DFT results

Calculations on tris(acetylacetonato)ruthenium adsorbed on bare Ru(0001) slab (1.57 nm² cell) with r2SCAN+rVV10 (remark: crowded by its periodic images; the adsorbed molecule has a nearly broken bond) yield an adsorption-induced change in cell dipole moment, positive with the positive end outward of 1.54 e Å, a work function change upon adsorption of -1.81 eV, a zero-point energy correction to the adsorption energy of -0.13 eV and an entropy of adsorption in the harmonic approximation at 250 °C and 1 bar of -288 J/(mol K).

With transition-state theory on HSE06-D3(BJ)//r2SCAN+rVV10, we obtain for the reaction Hf(NEtMe)4 → Hf(NEtMe)3* + NEtMe* (Hf(NEtMe)4 = tetrakis(ethylmethylamido)hafnium) on amorphous HfO2 with 6.7 OH per nm² (1.19 nm² cell, gas at 10 Pa) (remark: r2SCAN+rVV10 missed its lab check on sticking probabilities; crowded by its periodic images; includes a rearrangement of the surface; one patch of a glass that a learned potential made; with estimated vibrations) a base-10 logarithm of the unimolecular rate constant from the adsorbed state in s⁻¹ at 250 °C of -0.1.

With rev-vdW-DF2//r2SCAN+rVV10, we obtain for the reaction [C6H6N]* + Hf(MeCp)2Me(OMe) → Me* + [C6H6N]Hf(MeCp)2(OMe)* (Hf(MeCp)2Me(OMe) = methoxo(methyl)bis(methylcyclopentadienyl)hafnium) at a full inhibitor layer of aniline (bound by aniline → C6H6N* + ½ H2; 2.7 per nm²) on bare W(110) slab (1.48 nm² cell) (remark: not checked against measurements; an unconfirmed saddle) a TS energy relative to separated reactants of 0.58 eV and an activation barrier relative to the adsorbed state of 1.44 eV.

With transition-state theory on rev-vdW-DF2//r2SCAN+rVV10, we obtain for the reaction Ru(tmm)(CO)3 → Ru(tmm)(CO)2* + CO (Ru(tmm)(CO)3 = tricarbonyl(trimethylenemethane)ruthenium) at a full inhibitor layer of octylphosphonic acid (bound by OctPO3H2 + NH2* → PC8H18O3* + NH3; 4.3 per nm²), less one molecule per cell, on a-Si$_{3}$N$_{4}$ with 4.3 NH$_{2}$/nm² and 4.3 NH/nm² (1.16 nm² cell, gas at 10 Pa) (remark: not checked against measurements; a lower path may exist; a structure isn't fully relaxed; energies may be too low, as the slab itself rearranged; from a constrained structure, not a true saddle; its edge-sharing tetrahedra may be unusually reactive; one patch of a glass that a learned potential made; the final products' energy is unknown; the reference layer relaxed to a lower form; the slab has a lower form; with estimated vibrations) a log10 of the net turnover frequency in s⁻¹ at 150 °C, neglecting competing reactions of -75.9, a log10 of the net turnover frequency in s⁻¹ at 250 °C, neglecting competing reactions of -61.5 and a log10 of the net turnover frequency in s⁻¹ at 350 °C, neglecting competing reactions of -51.6.